{"formula": "C4H14Cl2N2O", "sg": "C2/c", "xc": "r2SCAN+rVV10", "electron effective mass along the b axis [m0]": 0.61, "electron effective mass along a direction 5° from the reciprocal axis c* [m0]": 0.69, "electron effective mass at 5° from the a axis [m0]": 1.1}
{"formula": "Hg3ZrSe2Br6", "sg": "P21/c", "xc": "r2SCAN+rVV10", "electron effective mass along a direction 15° from the reciprocal axis c* [m0]": 0.76, "electron effective mass along the b axis [m0]": 0.97, "electron effective mass at 15° from the a axis [m0]": 1.5}
{"formula": "Zn₂HfO₄", "sg": "C2/m", "xc": "r2SCAN", "electron effective mass at 23° from the c axis [m0]": 0.33, "electron effective mass at 23° from the normal to the bc plane [m0]": 0.40, "electron effective mass along the b axis [m0]": 0.41}
{"formula": "Rb₂SnCl₂F₂", "sg": "I4/mmm", "xc": "r2SCAN+rVV10", "electron eff. mass (ab plane) [m0]": 0.51, "conduction-band effective mass along c [m0]": 1.5}
{"formula": "CuV₂O₆", "sg": "P1̄", "xc": "r2SCAN", "effective mass of electrons at an angle of 43° to the crystallographic b axis [m0]": 3.1, "m_e* at 47° from the (010) plane normal [m0]": 6.0, "electron effective mass at 43° from the a axis [m0]": 28}
{"formula": "LiY(BH4)4", "sg": "P-42m", "xc": "r2SCAN+rVV10", "electron eff. mass (ab plane) [m0]": 3.2, "conduction-band effective mass along c [m0]": 2.7}
{"formula": "GdLuV₂O₈", "sg": "I4̄m2", "xc": "r2SCAN", "electron eff. mass (ab plane) [m0]": 1.4, "conduction-band effective mass along c [m0]": 0.99}
{"formula": "C4H8N2O5", "sg": "Pnma", "xc": "r2SCAN+rVV10", "electron effective mass along the a axis [m0]": 2.5, "conduction-band effective mass along c [m0]": 3.0, "electron effective mass along the b axis [m0]": 11}
{"formula": "C₁₂H₁₉Cl₂N₃OPd", "sg": "P1̄", "xc": "r2SCAN+rVV10", "effective mass of electrons at an angle of 12° to the crystallographic b axis [m0]": 1.7, "electron effective mass at 23° from the normal to the bc plane [m0]": 4.1, "effective electron mass at 15° to the [11̄1] direction [m0]": 14}
{"formula": "CuPtO₂", "sg": "Pmna", "xc": "r2SCAN", "electron effective mass along the b axis [m0]": 1.1, "electron effective mass along the a axis [m0]": 1.5, "conduction-band effective mass along c [m0]": 2.2}
{"formula": "BaCrO₄", "sg": "I4₁/a", "xc": "r2SCAN", "electron eff. mass (ab plane) [m0]": 3.7, "conduction-band effective mass along c [m0]": 4.5}
{"formula": "Sr₂CaAsN", "sg": "Imma", "xc": "r2SCAN+rVV10", "electron effective mass along the a axis [m0]": 0.18, "conduction-band effective mass along c [m0]": 0.23, "electron effective mass along the b axis [m0]": 0.56}